MnP-type nickel monosilicide(100) surface in No. 62, 5.1 Å thick film by GGA-PBEsol → vacuum work function 4.94 eV; vs expt.: NiSi (Pnma): work function = 4.82 eV
silver(II,III) oxide(010) surface in No. 14, 9.3 Å thick film by GGA-PBE → vacuum work function 6.16 eV
WTaS4 in No. 8, two-dimensional structure, thickness 1 layer by PBE+D3(BJ) → vacuum work function 5.80 eV
In4Au(110) surface in No. 68, 11.4 Å thick film by GGA-PBE → vacuum work function 3.99 eV
NbGaS2Se2 in No. 6, two-dimensional structure, 2 layers thick by HSE (remark: doubtful) → vacuum work function 5.55 eV
Zn2NiPt(110) surface in No. 47, 8.6 Å thick film by vdW-DF-cx → vacuum work function 4.56 eV
calcium monosilicide, (001) slab, roughly 8 Å in thickness, outermost Ca sites occupied by La by GGA-PBE → vacuum work function 2.58 eV
WGeSi in I4mm, (110) surface, 7.0 Å film by GGA-PBE → vacuum work function 4.36 eV
manganese phosphide(100) surface in No. 62, 10.3 Å thick film by GGA-PBE → vacuum work function 4.64 eV
HgNi2Si, (110) slab, thickness ≈ 8 Å, indices referred to the ordered cell by GGA-PBE → vacuum work function 4.60 eV
IrNa4O4(001) surface in No. 87, 9.4 Å thick film by PW91 → vacuum work function 3.26 eV
Ti2NbN3 in I4/mmm, (001) surface, 12.8 Å film by GGA-PBE → vacuum work function 3.23 eV